DFT results

A (10-10)-oriented surface of 6H-ZnS (10.9 Å thick film) was studied in PET-OMat-S (machine-learned potential), where its surface energy equals 0.7 J/m². Within GGA-PBE, a (100)-oriented surface of orthorhombic WCrSi<sub>4</sub> [Cmmm] (6.6 Å thick film) (remark: doubtful: it includes the strain energy of another functional's geometry) is found to have a surface energy of 2.1 J/m². A (010)-oriented surface of monoclinic CuGaSeTe [Cc] (8.2 Å thick film) was studied in GGA-PBEsol, where its surface energy equals 0.4 J/m². Within SevenNet-0+D3(BJ) (machine-learned potential), the (101) surface of Bi2O2Se [I4/mmm] (3.7 Å film) is found to have a surface energy of 0.6 J/m². A (110)-oriented surface of orthorhombic TiWSi<sub>4</sub> [F222] (8.2 Å thick film) was studied in PW91 (remark: doubtful: it includes the strain energy of another functional's geometry), where its surface energy equals 2.2 J/m². As measured, Mo (Im-3m) has a mean surface energy of 1.96 J/m² (solid-vapor, at the melting point). A (110)-oriented surface of cubic Mo [Im-3m] (19.8 Å thick film) was studied in optB88-vdW (remark: doubtful: it includes the strain energy of another functional's geometry), where its surface energy equals 3.1 J/m². Within optB88-vdW, the (100) surface of Te [Cmmm] (6.8 Å film) is found to have a surface energy of 0.3 J/m². Within r2SCAN+D3(BJ), a (11-20)-oriented surface of rhombohedral GaAl<sub>3</sub>Sb<sub>4</sub> [R3m] (6.5 Å thick film) (remark: doubtful: it includes the strain energy of another functional's geometry) is found to have a surface energy of 0.8 J/m². Within GGA-PBE, the (10-10) surface of LiPt2Sn [P63/mmc] (11.7 Å film) is found to have a surface energy of 1.1 J/m². A (100)-oriented surface of tetragonal ZrCuSiAs [P4/nmm] (3.6 Å thick film) was studied in RPBE (remark: doubtful: it includes the strain energy of another functional's geometry), where its surface energy equals 1.3 J/m². A (010)-oriented surface of orthorhombic HfPdSi [Pnma] (3.9 Å thick film) was studied in PET-OMat-S+D3(BJ) (machine-learned potential), where its surface energy equals 2.4 J/m². A (11-20)-oriented surface of rhombohedral ZnHgTe<sub>2</sub> [R3m] (6.8 Å thick film) was studied in GGA-PBE, where its surface energy equals 0.2 J/m².